Crystal	Space group	Method	Remark	Magnetic moment [Bohr magnetons per atom]	experiment
BaSrAlRuO6	F-43m	r2SCAN	-	0.00	-
LaNi2Be3	P6/mmm, No. 191	r2SCAN	-	0.03	-
Mg(ClO4)2·4H2O	C2/m, No. 12	r2SCAN+D3	-	0.00	-
K4MnTe2Cl2	P4_2/mmc, No. 131	r2SCAN+rVV10	-	0.00	-
Sc2Pt2In	Immm, No. 71	r2SCAN	-	0.00	-
Nb3MnP4	P-3m1, No. 164	r2SCAN	-	0.00	-
Cs2MnVI6	Fm-3m, No. 225	r2SCAN+U	-	0.80	-
Ca5IrGe2	Fmmm, No. 69	r2SCAN	-	0.00	-
SiNF	P3m1, No. 156	r2SCAN+rVV10	-	0.00	-
MgCl2	P-62m, No. 189	vdW-DF-cx	-	0.00	-
SrCaOs4As4	Cmmm, No. 65	r2SCAN	-	0.00	-
BaPa2O6	P6_3/mcm, No. 193	r2SCAN	-	0.00	-
Li3Pd4In4	Pm, No. 6	r2SCAN+rVV10	-	0.00	-
Ruddlesden-Popper Sr2FeO4	-	r2SCAN+U+rVV10	the magnetic order is undecided	0.57	-
AuGa	Pm-3m, No. 221	r2SCAN	-	0.00	-
CsAsF4	C2, No. 5	r2SCAN+rVV10	-	0.00	-
NiMnI2	P-4m2, No. 115	r2SCAN+rVV10	-	0.00	-
Li2Ga2PbSn	P6_3mc, No. 186	PBE	-	0.00	-
Ca2NbWO6	P2_1/c, No. 14	r2SCAN	-	0.00	-
NiAs-type TiTe	P63/mmc	PBE	-	0.00	-
SnRu2TeS2	P2_1, No. 4	PBE	-	0.00	-
Tl2Mn3Se4	Cm, No. 8	r2SCAN+rVV10	-	0.00	-
Fe2MoO4	Imma, No. 74	r2SCAN+U	-	0.00	Fe2MoO4 (inverse spinel, Fd-3m): saturation moment per atom 0.0257 μB (0 K)
CaMg3Te4	Pmn21	HSE06	-	0.00	-
YCoRu3B4	P2_1/m, No. 11	r2SCAN	-	0.00	-
YPt4Al	Cmmm	r2SCAN	-	0.00	-
LiV4O8	Cc, No. 9	r2SCAN+U	-	0.38	-
Sr2CoCrO5	Ima2	r2SCAN+U	-	0.00	-
Li5GaS4	P2_1/m, No. 11	PBE	-	0.00	-
LiLaReO5	C2/c, No. 15	r2SCAN	-	0.00	-
CsLa2CuTe4	Cmcm, No. 63	r2SCAN	-	0.00	-
double perovskite Ba2CoReO6	-	r2SCAN	-	0.00	-